Relaxed structures from a DFT study of Mo(C6H6)2 adsorbed on Si-terminated Mo5Si3(110)

They can include metastable forms and reference structures, such as a clean host or a free molecule. Learned potentials proposed many of the starting structures, and made any amorphous part.

A slab (C12H12Mo51Si40), relaxed in rev-vdW-DF2 with the first 35 atoms held:
115
Lattice="14.0363 0 0 -6.6495 11.9353 0 0 0 25" pbc="T T F"
Si 1.071 0.597 6
Si 3.213 1.79 6
Si 5.356 2.984 6
Si 7.498 4.177 6
Si 9.64 5.371 6
Si -2.254 6.564 6
Si -0.111 7.758 6
Si 2.031 8.951 6
Si 4.173 10.145 6
Si 6.316 11.339 6
Mo 5.286 0.589 7.01
Mo 10.893 0.604 7.01
Mo 1.141 2.991 7.01
Mo 9.571 2.977 7.01
Mo -0.181 5.364 7.01
Mo 5.425 5.378 7.01
Mo -4.326 7.765 7.01
Mo 4.104 7.751 7.01
Mo -5.648 10.138 7.01
Mo -0.042 10.152 7.01
Si 8.089 0.597 7.129
Si -1.662 2.984 7.129
Si 2.622 5.371 7.129
Si 6.907 7.758 7.129
Si -2.845 10.145 7.129
Mo 2.634 0.311 8.058
Mo -0.491 0.882 8.058
Mo 6.918 2.699 8.058
Mo 3.793 3.269 8.058
Mo -2.833 5.086 8.058
Mo 8.078 5.656 8.058
Mo 1.451 7.473 8.058
Mo -1.674 8.043 8.058
Mo 5.736 9.86 8.058
Mo 2.611 10.43 8.058
Mo 7.036 0.012 9.428
Mo 9.142 1.183 9.428
Si 4.838 1.393 9.379
Si 1.588 2.188 9.378
Mo 11.321 2.398 9.428
Mo -0.61 3.569 9.428
Si 9.124 3.781 9.378
Si 5.873 4.575 9.378
Mo 1.569 4.785 9.424
Mo 3.676 5.956 9.424
Si -0.628 6.168 9.379
Si -3.879 6.962 9.379
Mo 5.855 7.173 9.427
Mo 7.96 8.343 9.429
Si 3.656 8.554 9.377
Si 0.406 9.349 9.379
Mo -3.898 9.559 9.428
Mo -1.792 10.73 9.428
Si -6.096 10.941 9.378
Si 4.69 11.737 9.378
Mo 2.645 0.285 10.725
Mo -0.505 0.907 10.725
Mo 6.934 2.674 10.724
Mo 3.78 3.292 10.727
Mo 11.216 5.06 10.725
Mo 8.064 5.68 10.727
Mo 1.464 7.449 10.727
Mo -1.687 8.068 10.727
Mo 5.749 9.836 10.725
Mo 2.599 10.458 10.725
Mo 5.287 0.59 11.732
Mo 10.892 0.603 11.733
Mo 1.137 2.99 11.73
Mo 9.571 2.978 11.732
Mo -0.18 5.364 11.732
Mo 5.423 5.377 11.73
Mo 4.106 7.753 11.727
Mo 9.708 7.763 11.733
Mo -5.647 10.139 11.733
Mo -0.045 10.153 11.732
Si 8.09 0.597 11.84
Si -1.662 2.984 11.839
Si 2.622 5.369 11.824
Si 6.906 7.757 11.839
Si -2.846 10.144 11.839
Si 3.214 1.786 12.75
Si 2.029 8.96 12.749
Si 1.07 0.598 12.759
Si 5.359 2.981 12.751
Si 7.496 4.176 12.757
Si 9.639 5.37 12.757
Si -2.255 6.562 12.754
Si -0.111 7.759 12.758
Si 4.175 10.144 12.758
Si 6.316 11.339 12.753
H 1.951 6.892 14.913
H 1.136 4.531 15.16
C 2.642 6.109 15.237
C 2.178 4.773 15.381
H 4.349 7.457 15.4
C 3.999 6.429 15.516
C 3.072 3.756 15.815
H 2.715 2.731 15.934
C 4.891 5.412 15.952
C 4.428 4.076 16.1
H 5.932 5.656 16.171
H 5.112 3.296 16.439
Mo 3.089 5.441 17.364
H 1.154 7.667 18.154
H 0.221 5.348 18.412
C 1.782 6.867 18.55
C 1.254 5.553 18.696
H 3.553 8.129 18.744
C 3.141 7.128 18.883
C 2.085 4.501 19.174
H 1.686 3.489 19.261
C 3.973 6.075 19.361
C 3.444 4.762 19.507
H 5.02 6.272 19.591
H 4.086 3.951 19.852

A slab (C12H12Mo51Si40), relaxed in rev-vdW-DF2 with the first 35 atoms held:
115
Lattice="14.0363 0 0 -6.6495 11.9353 0 0 0 25" pbc="T T F"
Si 1.071 0.597 6
Si 3.213 1.79 6
Si 5.356 2.984 6
Si 7.498 4.177 6
Si 9.64 5.371 6
Si -2.254 6.564 6
Si -0.111 7.758 6
Si 2.031 8.951 6
Si 4.173 10.145 6
Si 6.316 11.339 6
Mo 5.286 0.589 7.01
Mo 10.893 0.604 7.01
Mo 1.141 2.991 7.01
Mo 9.571 2.977 7.01
Mo -0.181 5.364 7.01
Mo 5.425 5.378 7.01
Mo -4.326 7.765 7.01
Mo 4.104 7.751 7.01
Mo -5.648 10.138 7.01
Mo -0.042 10.152 7.01
Si 8.089 0.597 7.129
Si -1.662 2.984 7.129
Si 2.622 5.371 7.129
Si 6.907 7.758 7.129
Si -2.845 10.145 7.129
Mo 2.634 0.311 8.058
Mo -0.491 0.882 8.058
Mo 6.918 2.699 8.058
Mo 3.793 3.269 8.058
Mo -2.833 5.086 8.058
Mo 8.078 5.656 8.058
Mo 1.451 7.473 8.058
Mo -1.674 8.043 8.058
Mo 5.736 9.86 8.058
Mo 2.611 10.43 8.058
Mo 7.036 0.013 9.428
Mo 9.14 1.184 9.427
Si 4.836 1.391 9.379
Si 1.589 2.188 9.38
Mo 11.322 2.398 9.421
Mo -0.61 3.569 9.426
Si 9.123 3.786 9.376
Si 5.877 4.578 9.381
Mo 1.569 4.787 9.429
Mo 3.676 5.955 9.429
Si -0.632 6.163 9.381
Si 10.157 6.955 9.374
Mo 5.854 7.173 9.427
Mo 7.958 8.345 9.42
Si 3.656 8.554 9.38
Si 0.41 9.352 9.379
Mo -3.896 9.559 9.425
Mo -1.791 10.73 9.428
Si -6.095 10.941 9.377
Si 4.69 11.737 9.377
Mo 2.646 0.285 10.727
Mo -0.504 0.905 10.724
Mo 6.927 2.674 10.723
Mo 3.78 3.293 10.727
Mo 11.212 5.06 10.743
Mo 8.068 5.681 10.741
Mo 1.465 7.449 10.727
Mo -1.681 8.07 10.719
Mo 5.749 9.836 10.724
Mo 2.598 10.458 10.727
Mo 5.287 0.59 11.735
Mo 10.888 0.606 11.731
Mo 1.137 2.993 11.734
Mo 9.569 2.977 11.72
Mo -0.179 5.369 11.736
Mo 5.423 5.374 11.737
Mo 4.107 7.748 11.734
Mo -4.326 7.77 11.715
Mo -5.643 10.136 11.731
Mo -0.042 10.153 11.735
Si 8.09 0.599 11.839
Si 12.373 2.981 11.822
Si 2.622 5.371 11.841
Si 6.908 7.76 11.826
Si -2.844 10.145 11.838
Si -2.254 6.589 12.745
Si 1.068 0.599 12.755
Si 3.21 1.789 12.752
Si 5.354 2.98 12.761
Si 7.5 4.157 12.751
Si 9.641 5.375 12.812
Si -0.11 7.763 12.761
Si 2.034 8.953 12.752
Si 4.177 10.143 12.755
Si 6.316 11.338 12.753
H 11.706 4.023 14.264
H 7.53 6.69 14.408
H -4.4 8.028 14.499
H 9.591 2.782 14.725
C 11.295 4.018 15.276
C 8.058 6.801 15.358
C 9.245 7.574 15.416
C 10.106 3.294 15.544
H -1.189 5.32 16.075
C -2.087 4.742 16.299
Mo 9.754 5.473 16.323
H 6.662 5.549 16.471
C 7.563 6.162 16.519
C -4.09 7.745 16.631
H -3.173 8.335 16.662
C 9.572 3.249 16.854
H 8.657 2.694 17.06
C -2.608 4.69 17.621
C 8.246 6.352 17.753
C 9.429 7.143 17.811
C 10.252 3.934 17.898
H -2.12 5.244 18.424
H 7.882 5.862 18.658
H 9.962 7.248 18.758
H 9.845 3.925 18.911

A slab (C12H12Mo51Si40), relaxed in rev-vdW-DF2 with the first 35 atoms held:
115
Lattice="14.0363 0 0 -6.6495 11.9353 0 0 0 25" pbc="T T F"
Si 1.071 0.597 6
Si 3.213 1.79 6
Si 5.356 2.984 6
Si 7.498 4.177 6
Si 9.64 5.371 6
Si -2.254 6.564 6
Si -0.111 7.758 6
Si 2.031 8.951 6
Si 4.173 10.145 6
Si 6.316 11.339 6
Mo 5.286 0.589 7.01
Mo 10.893 0.604 7.01
Mo 1.141 2.991 7.01
Mo 9.571 2.977 7.01
Mo -0.181 5.364 7.01
Mo 5.425 5.378 7.01
Mo -4.326 7.765 7.01
Mo 4.104 7.751 7.01
Mo -5.648 10.138 7.01
Mo -0.042 10.152 7.01
Si 8.089 0.597 7.129
Si -1.662 2.984 7.129
Si 2.622 5.371 7.129
Si 6.907 7.758 7.129
Si -2.845 10.145 7.129
Mo 2.634 0.311 8.058
Mo -0.491 0.882 8.058
Mo 6.918 2.699 8.058
Mo 3.793 3.269 8.058
Mo -2.833 5.086 8.058
Mo 8.078 5.656 8.058
Mo 1.451 7.473 8.058
Mo -1.674 8.043 8.058
Mo 5.736 9.86 8.058
Mo 2.611 10.43 8.058
Mo 7.037 0.011 9.428
Mo 9.143 1.182 9.428
Si 4.84 1.393 9.378
Si 1.588 2.188 9.378
Mo 11.321 2.398 9.429
Mo -0.61 3.569 9.427
Si 9.124 3.78 9.378
Si 5.873 4.575 9.378
Mo 1.569 4.785 9.424
Mo 3.676 5.957 9.425
Si -0.628 6.168 9.377
Si -3.88 6.962 9.378
Mo 5.854 7.173 9.428
Mo 7.96 8.343 9.428
Si 3.656 8.554 9.379
Si 0.406 9.349 9.379
Mo -3.898 9.56 9.427
Mo -1.792 10.731 9.428
Si -6.097 10.941 9.378
Si 4.691 11.736 9.379
Mo 2.645 0.284 10.722
Mo -0.504 0.907 10.727
Mo 6.933 2.674 10.726
Mo 3.781 3.293 10.727
Mo -2.821 5.061 10.725
Mo 8.065 5.681 10.725
Mo 1.464 7.448 10.727
Mo -1.69 8.069 10.723
Mo 5.75 9.835 10.725
Mo 2.598 10.456 10.727
Mo 5.289 0.589 11.732
Mo 10.892 0.603 11.733
Mo 1.14 2.991 11.729
Mo 9.572 2.978 11.733
Mo -0.181 5.365 11.727
Mo 5.426 5.379 11.731
Mo 4.106 7.752 11.733
Mo 9.708 7.764 11.732
Mo -5.647 10.139 11.732
Mo -0.042 10.155 11.731
Si 8.091 0.598 11.839
Si -1.661 2.984 11.839
Si 2.623 5.37 11.828
Si 6.907 7.758 11.839
Si -2.846 10.145 11.84
Si 3.215 1.784 12.745
Si -0.119 7.766 12.749
Si 1.073 0.598 12.76
Si 5.359 2.981 12.753
Si 7.498 4.179 12.755
Si 9.64 5.371 12.757
Si -2.254 6.564 12.754
Si 2.03 8.953 12.755
Si 4.176 10.145 12.757
Si 6.317 11.339 12.754
H 1.655 6.888 15.038
C 1.896 5.852 15.293
H 4.053 6.178 15.256
H -0.19 5.221 15.391
C 3.254 5.451 15.417
C 0.851 4.909 15.493
C 1.165 3.564 15.832
C 3.567 4.108 15.758
H 4.61 3.801 15.865
H 0.364 2.84 15.991
C 2.523 3.164 15.966
H 2.764 2.134 16.233
Mo 2.164 4.944 17.361
H 1.506 7.747 18.372
H 3.921 7.099 18.629
C 1.768 6.738 18.692
H -0.302 6.051 18.785
C 3.136 6.37 18.836
C 0.745 5.777 18.924
C 3.48 5.041 19.214
C 1.088 4.447 19.3
H 4.528 4.753 19.299
C 2.456 4.08 19.447
H 0.305 3.704 19.454
H 2.721 3.056 19.712

A slab (C12H12Mo51Si40, net moment 0.5 μB), relaxed in rev-vdW-DF2 with the first 35 atoms held:
115
Lattice="14.0363 0 0 -6.6495 11.9353 0 0 0 25" pbc="T T F"
Si 1.071 0.597 6
Si 3.213 1.79 6
Si 5.356 2.984 6
Si 7.498 4.177 6
Si 9.64 5.371 6
Si -2.254 6.564 6
Si -0.111 7.758 6
Si 2.031 8.951 6
Si 4.173 10.145 6
Si 6.316 11.339 6
Mo 5.286 0.589 7.01
Mo 10.893 0.604 7.01
Mo 1.141 2.991 7.01
Mo 9.571 2.977 7.01
Mo -0.181 5.364 7.01
Mo 5.425 5.378 7.01
Mo -4.326 7.765 7.01
Mo 4.104 7.751 7.01
Mo -5.648 10.138 7.01
Mo -0.042 10.152 7.01
Si 8.089 0.597 7.129
Si -1.662 2.984 7.129
Si 2.622 5.371 7.129
Si 6.907 7.758 7.129
Si -2.845 10.145 7.129
Mo 2.634 0.311 8.058
Mo -0.491 0.882 8.058
Mo 6.918 2.699 8.058
Mo 3.793 3.269 8.058
Mo -2.833 5.086 8.058
Mo 8.078 5.656 8.058
Mo 1.451 7.473 8.058
Mo -1.674 8.043 8.058
Mo 5.736 9.86 8.058
Mo 2.611 10.43 8.058
Mo 7.037 0.011 9.428
Mo 9.142 1.182 9.428
Si 4.839 1.393 9.378
Si 1.588 2.187 9.377
Mo 11.321 2.398 9.425
Mo -0.609 3.569 9.425
Si 9.123 3.78 9.379
Si 5.872 4.575 9.379
Mo 1.569 4.785 9.425
Mo 3.676 5.957 9.426
Si -0.628 6.167 9.378
Si -3.88 6.962 9.378
Mo 5.854 7.173 9.428
Mo 7.96 8.343 9.428
Si 3.657 8.554 9.379
Si 0.406 9.35 9.378
Mo -3.898 9.559 9.428
Mo -1.792 10.73 9.428
Si -6.096 10.941 9.378
Si 4.691 11.736 9.379
Mo 2.648 0.285 10.723
Mo -0.503 0.905 10.726
Mo 6.932 2.673 10.727
Mo 3.78 3.292 10.726
Mo -2.822 5.063 10.725
Mo 8.064 5.681 10.727
Mo 1.463 7.45 10.725
Mo -1.687 8.069 10.725
Mo 5.749 9.834 10.727
Mo 2.598 10.455 10.726
Mo 5.29 0.589 11.731
Mo 10.892 0.602 11.734
Mo 1.14 2.99 11.728
Mo 9.571 2.978 11.733
Mo -0.18 5.364 11.73
Mo 5.424 5.376 11.734
Mo 4.104 7.753 11.733
Mo 9.707 7.764 11.732
Mo -5.647 10.135 11.731
Mo -0.041 10.153 11.732
Si 8.091 0.598 11.84
Si 12.371 2.985 11.823
Si 2.622 5.374 11.825
Si 6.905 7.757 11.84
Si -2.844 10.144 11.839
Si 1.077 0.589 12.754
Si 3.217 1.78 12.751
Si 5.354 2.983 12.76
Si 7.497 4.177 12.755
Si 9.641 5.37 12.759
Si -2.257 6.569 12.752
Si -0.114 7.763 12.755
Si 2.031 8.95 12.756
Si 4.174 10.145 12.757
Si 6.317 11.339 12.757
H -0.576 2.32 14.51
H 2.525 4.051 14.524
H -1.777 4.489 14.852
H 1.321 6.216 14.878
C -0.799 2.661 15.523
C 2.348 4.412 15.54
C -1.479 3.892 15.718
C 1.663 5.639 15.741
H 0.178 0.965 16.479
H 3.26 2.674 16.485
C -0.366 1.897 16.64
C 2.758 3.629 16.652
Mo 0.512 3.996 16.844
C -1.732 4.364 17.035
C 1.388 6.091 17.06
H -2.235 5.321 17.183
H 0.842 7.023 17.213
C -0.619 2.366 17.959
C 2.485 4.079 17.974
C -1.303 3.6 18.157
C 1.8 5.311 18.178
H -0.271 1.792 18.819
H 2.78 3.472 18.83
H -1.478 3.969 19.168
H 1.573 5.646 19.191
